Computed values

Crystal & Space group & Case & Theory & Remark & Result \\
\hline
MnNi2Al4 & R-3m & - & SevenNet-0 (machine-learned potential) & without LO-TO splitting & highest optical phonon frequency at Γ 282 cm-1 \\
orthorhombic Sc$_{2}$AsSbO$_{8}$ & Cmmm & - & DFT (r2SCAN) & - & formation energy from the elements -2.49 eV per atom \\
SnZnSe2 & P3m1 & at 2 GPa & GW (G₀W₀@HSE06) & - & calculated direct band gap 1.134 eV \\
tetragonal YScIn$_{6}$ & P4/mmm & - & rSCAN & doubtful: it includes the strain energy of another functional's geometry & formation energy from the elements -0.47 eV per atom \\